aluminum nitride, Zr-Hf pair ($\mathrm{Zr_{Al}}$–$\mathrm{Hf_{Al}}$), charge 0, spin 1, about Cs symmetry, nucleus: Al with 4 N at 1.86 to 1.90 Å, 3.2 Å from the atom with the most spin, mean of 2 alike | PBEsol on HSE06 geometries (remark: the ground state is unsure; the sign means little, as η is near 1) | quadrupole coupling eQVzz/h of ²⁷Al: 2.31 MHz
θ-alumina, Si-Ga pair ($\mathrm{Si_{Al}}$–$\mathrm{Ga_{Al}}$), charge 0, spin 1/2, on the Al site with 4 O at a mean 1.77 Å and the Al site with 4 O at a mean 1.77 Å, about C1 symmetry, nucleus: Al with 6 O at 1.80 to 2.02 Å, 3.28 Å from the atom with the most spin | HSE06 (remark: this charge is never the stable one) | quadrupole coupling eQVzz/h of ²⁷Al: -6.89 MHz | field-gradient asymmetry η: 0.67 | net spin on the atom (in its Voronoi cell): 0.015 electrons | net s spin on the atom (in its PAW sphere): 0.008 electrons | net p spin on the atom (in its PAW sphere): 0.007 electrons | net d spin on the atom (in its PAW sphere): 0.003 electrons